{"compound": "Sr6Co3ScO12", "space_group": "P1", "method": "r2SCAN+U", "band gap pressure coefficient [meV/GPa]": -2.9, "calculated volume deformation potential of the band gap aV [eV]": 0.38, "calculated direct-gap volume deformation potential aV [eV]": 0.43, "logarithmic derivative of the magnetic moment with respect to volume": 0.44, "modulus of hydrostatic compression [GPa]": 131}